Simulation summary

Task: estimate the r²SCAN+rVV10 shifted to the HSE06 gap result for francium neptunium sulfide (Fr2NpS3) (C2/c).
Answer: computed onset–gap separation (E_onset − E_gap) 0.28 eV, threshold energy for direct absorption of 10 per micrometer 2.36 eV, α at 589 nm (direct transitions only) 0.18 per μm and η_max of an ideal 0.5 μm thick solar cell (direct transitions only) 14.7 %

Task: estimate the r²SCAN+U result for holmium iron oxide (Ho2Fe2O7) (Fd-3m).
Answer: ε_2^inter(3 eV) 4.4 and ε_2^inter(5 eV) 2.7

Q: What does DFT-r2SCAN give for Pt2CrAl intermetallic (P4/mmm)?
A: The spectral reflectance R(λ) at 450 nm is 53 %, the spectral reflectance R(λ) at 550 nm is 61 %, the spectral reflectance R(λ) at 633 nm is 59 % and the spectral reflectance R(λ) at 650 nm is 59 %.

Q: What does DFT-r2SCAN give for Pd4CuSn intermetallic (C2/m)?
A: The absorption cross section per particle volume (C_abs/V) for a small sphere immersed in water, 400 to 700 nm is 22 μm²/μm³ and the absorption cross section per particle volume (C_abs/V) for a small sphere immersed in water, 700 to 1350 nm is 5.0 μm²/μm³.

Task: estimate the DFT-r2SCAN result for yttrium zirconium germanide (YZrGe) (P4/nmm).
Answer: bare plasma frequency ω_pl 2.88 eV, rms Fermi velocity ⟨v_F²⟩^(1/2) 3.33 ×10⁵ m/s, resistivity–mean free path product (ρλ) 21.2 ×10⁻¹⁶ Ω m², lowest plasma frequency ω_p 1.83 eV, maximum Drude plasma frequency 3.29 eV and ρ_0λ along the best axis 16.8 ×10⁻¹⁶ Ω m²

Q: What does DFT-r2SCAN give for thallium scandium uranium sulfide (Tl3Sc2US6) (C2/m)?
A: The mean Tl Bader volume is 29.2 Å^3, the mean Sc Bader volume is 10.5 Å^3, the mean U Bader volume is 20.6 Å^3 and the mean S Bader volume is 28.0 Å^3.

Q: What does DFT-r2SCAN give for ScNi12 intermetallic (I4/mmm)?
A: The PDOS(E_F) of scandium 3d orbitals per eV per atom of Sc is 0.28 and the PDOS(E_F) of nickel 3d orbitals per eV per atom of Ni is 1.39.

Task: estimate the r²SCAN+U result for potassium chromium fluoride (KCrF3) (C2/m).
Answer: average Bader charge of K 0.90 e, average Bader charge of Cr 1.59 e and average Bader charge of F -0.83 e

Q: What does r²SCAN+rVV10 give for Pd2PtBi4 intermetallic (C2/m)?
A: The bare plasma frequency ω_pl is 5.36 eV, the rms Fermi velocity ⟨v_F²⟩^(1/2) is 8.14 ×10⁵ m/s, the resistivity–mean free path product (ρλ) is 14.6 ×10⁻¹⁶ Ω m², the lowest plasma frequency ω_p is 4.42 eV, the maximum Drude plasma frequency is 6.11 eV and the ρ_0λ along the best axis is 11.7 ×10⁻¹⁶ Ω m².

Q: What does DFT-r2SCAN give for Y2Zr intermetallic (I4/mmm)?
A: The g(E_F) is 1.01 per eV per atom.

Q: What does DFT-r2SCAN give for Tc3Pt intermetallic (P6_3/mmc)?
A: The PDOS(E_F) of technetium 4d orbitals per eV per atom of Tc is 0.36 and the PDOS(E_F) of platinum 5d orbitals per eV per atom of Pt is 0.10.

Task: estimate the DFT-r2SCAN result for Sr2RhH5 (I4mm).
Answer: average Bader charge of Sr 1.47 e, average Bader charge of Rh -0.52 e and average Bader charge of H -0.49 e